[DFT-HSE06] Al3As7Ga4 (R3), neutral Al antisite on the Ga site (site 2 of 2), 42-atom simulation cell, with respect to the elemental phases (remark: doubtful: it includes the strain energy of another functional's geometry): ΔE_f = -0.33 eV
[DFT-PBEsol] In3Al3PAs5 (R3), neutral In vacancy, 24-atom cell, from the pure elements: ΔE_f = 3.40 eV
[DFT-PBEsol] Hg3ZnS4 (P-43m), neutral S vacancy, 32-atom cell, from the pure elements: ΔE_f = 1.55 eV
[DFT-r2SCAN] HfZr2 (P6/mmm), neutral Zr antisite on the Hf site, Zr-rich environment, 36 atoms per supercell: ΔE_f = -0.03 eV
[DFT-HSE06] RhPdCu6 (P4/mmm), neutral Cu vacancy (next to 8 Cu and 4 Pd), 32-atom cell, from the pure elements (remark: doubtful: it includes the strain energy of another functional's geometry): ΔE_f = 1.11 eV
[DFT (LDA)] AgH2O5S (P-1), neutral vacancy on the H sublattice (site 1 of 2), 36-atom simulation cell, with respect to the elemental phases (remark: doubtful: it includes the strain energy of another functional's geometry): ΔE_f = 2.94 eV
[BEEF-vdW] Ge13Sn (Imm2), neutral vacancy on the Ge sublattice (site 2 of 7), Ge-rich environment, 28 atoms per supercell (remark: doubtful: it includes the strain energy of another functional's geometry): ΔE_f = 0.98 eV
[DFT-HSE06] Mg3AuAg2 (P-3m1), neutral Ag vacancy (site 1 of 3), 36-atom cell, from the pure elements (remark: doubtful: it includes the strain energy of another functional's geometry): ΔE_f = 0.39 eV